Calculated properties

When Ba-site K (5-fold site) in Ba5Al6 [P-6m2, hexagonal] (1 out of 15) is calculated with r2SCAN, the average DOS within approximately ±0.4 eV of the Fermi level is 0.616 states/eV per atom. We ran HSE06 on Rh5PdSe8 [I-4m2] and found that its average DOS within approximately ±0.4 eV of the Fermi level is 0.372 states/eV per atom. We ran LDA on a neutral Cu vacancy in Ti2Pt2Cu2InAl [P-4m2] (32-atom cell) and found that its average DOS within approximately ±0.4 eV of the Fermi level is 0.488 states/eV per atom. We ran PBEsol on a neutral Y vacancy in Y4Sn3 [I-43d] (28-atom cell) and found that its average DOS within approximately ±0.4 eV of the Fermi level is 0.595 states/eV per atom. When W substituting for Zr (12-fold site) in Zr3Cu4Si4 [C2/m] (1 in 9) is calculated with WC, the average DOS within approximately ±0.4 eV of the Fermi level is 0.430 states/eV per atom. When Te-site Cl in Ti3Te [P1, triclinic] (1 out of 8) is calculated with r²SCAN+SOC, the average DOS within approximately ±0.4 eV of the Fermi level is 0.797 states/eV per atom. We ran OFR2 on Ga5NAs4 [Imm2, orthorhombic] and found that its average DOS within approximately ±0.4 eV of the Fermi level is 0.029 states/eV per atom. We ran HSE06 on Ba2Cu4SnGe3 [C222, orthorhombic] and found that its average DOS within approximately ±0.4 eV of the Fermi level is 0.422 states/eV per atom. When a neutral vacancy on the N sublattice (site 3 of 5) in Hf3Zr2N5 [Cm, monoclinic] (30-atom supercell) is calculated with TM, the average DOS within approximately ±0.4 eV of the Fermi level is 0.371 states/eV per atom. We ran PBEsol on Ag-site Al in Zr5AgSn3 [P63/mcm, hexagonal] (1 out of 4) and found that its average DOS within approximately ±0.4 eV of the Fermi level is 0.713 states/eV per atom. We ran PBEsol on Nb2CoSi2 [Immm, orthorhombic] (remark: doubtful: it relaxed to a cell whose proportions differ from the given one's by over 8%) and found that its average DOS within approximately ±0.4 eV of the Fermi level is 0.616 states/eV per atom, its VRH shear modulus G is 136.7 GPa, its VRH-averaged elastic modulus E is 340.2 GPa, its isotropic Poisson ratio (VRH) is 0.244, its polycrystalline longitudinal sound velocity is 7.488 km/s and its aggregate shear-wave velocity VS is 4.354 km/s. We ran PBEsol on ZrTi5C6 [P-3m1] and found that its average DOS within approximately ±0.4 eV of the Fermi level is 0.164 states/eV per atom. When Ag-site Zn (next to 12 Ag) in RhAg7 [Fm-3m, cubic] (with 14.3% zinc) is calculated with PBEsol, the average DOS within approximately ±0.4 eV of the Fermi level is 0.408 states/eV per atom. When a neutral Te vacancy (next to 3 Ni and 1 Ti) in TiNi2Te3 [P21/m] (24-atom cell) is calculated with r²SCAN+rVV10, the average DOS within approximately ±0.4 eV of the Fermi level is 0.745 states/eV per atom. We ran HSE06 on C-site O in ZrTaAlC [P63mc, hexagonal] (with 25% oxygen) and found that its average DOS within approximately ±0.4 eV of the Fermi level is 0.251 states/eV per atom. We ran r2SCAN on LaPt2ZnSi [P4/nmm, tetragonal] and found that its average DOS within approximately ±0.4 eV of the Fermi level is 0.646 states/eV per atom. We ran HSE06 on Pt-site Co in A15 V3Pt (1 out of 8) and found that its average DOS within approximately ±0.4 eV of the Fermi level is 0.795 states/eV per atom. When U3Fe2PtGa3 [P-6] is calculated with LDA, the average DOS within approximately ±0.4 eV of the Fermi level is 1.682 states/eV per atom, the spin polarization near the Fermi level is 21.24 % and the largest local magnetic moment (spin contribution) is 0.659 μ_B. We ran r²SCAN+rVV10 on Sn-site Sb in SnZnCrSe4 [Imma, orthorhombic] (1 out of 4) and found that its average DOS within approximately ±0.4 eV of the Fermi level is 0.321 states/eV per atom, its spin polarization near the Fermi level is 35.39 %, its net spin magnetic moment per cell is 12.11 μ_B and its largest local magnetic moment (spin contribution) is 3.219 μ_B. We ran WC on W4NbMoGe4Si8 [Amm2] and found that its average DOS within approximately ±0.4 eV of the Fermi level is 0.237 states/eV per atom. When neutral Co on the vanadium site in V6RhCo [Pm-3, cubic] (32-atom supercell) is calculated with HISS, the average DOS within approximately ±0.4 eV of the Fermi level is 0.484 states/eV per atom. When Co-site Fe (site 1 of 2) in Mn2IrCo2PtAl2 [P-4m2, tetragonal] (1 out of 8) is calculated with r2SCAN, the average DOS within approximately ±0.4 eV of the Fermi level is 0.403 states/eV per atom, the spin polarization near the Fermi level is 25.04 %, the net spin magnetic moment per cell is 39.44 μ_B and the largest local magnetic moment (spin contribution) is 3.526 μ_B. When LaCu2GaGe [I4mm, tetragonal] is calculated with PBEsol, the average DOS within approximately ±0.4 eV of the Fermi level is 0.391 states/eV per atom. We ran r2SCAN on neutral Zn on the C site in V4ZnC2S [P-6m2, hexagonal] (32-atom supercell) and found that its average DOS within approximately ±0.4 eV of the Fermi level is 0.602 states/eV per atom. We ran rVV10 on Ge2Te [P21/m, monoclinic] and found that its average DOS within approximately ±0.4 eV of the Fermi level is 0.209 states/eV per atom, its VRH shear modulus G is 18.38 GPa, its VRH-averaged elastic modulus E is 47.18 GPa and its isotropic Poisson ratio (VRH) is 0.284. We ran HSE06 on neutral interstitial Sc in ScAsTe [P4/nmm, tetragonal] (24-atom supercell) and found that its average DOS within approximately ±0.4 eV of the Fermi level is 0.117 states/eV per atom. We ran r2SCAN on NbZn3 [P-6m2, hexagonal] and found that its average DOS within approximately ±0.4 eV of the Fermi level is 0.544 states/eV per atom. When the neutral C interstitial in Sc3O [P63/mcm, hexagonal] (24-atom supercell) is calculated with HSE06, the average DOS within approximately ±0.4 eV of the Fermi level is 0.687 states/eV per atom. We ran HSE03 on Hf-site Zr in YHfB4 [P-3m1, trigonal] (1 out of 9) and found that its average DOS within approximately ±0.4 eV of the Fermi level is 0.199 states/eV per atom. We ran r2SCAN on neutral Mg on the Hf site in Mg3Hf2TaN6 [C2/m, monoclinic] (36-atom supercell) and found that its average DOS within approximately ±0.4 eV of the Fermi level is 0.091 states/eV per atom. We ran r2SCAN on vanadium-site Ti (next to 4 Al, 1 Mn and 9 V) in V4MnAl [P4/mmm, tetragonal] (1 out of 16) and found that its average DOS within approximately ±0.4 eV of the Fermi level is 1.001 states/eV per atom. When Zn-site Al (next to 4 Au and 4 Rh) in Rh3AuZn4 [Pmmm, orthorhombic] (1 out of 16) is calculated with PBEsol, the average DOS within approximately ±0.4 eV of the Fermi level is 0.321 states/eV per atom.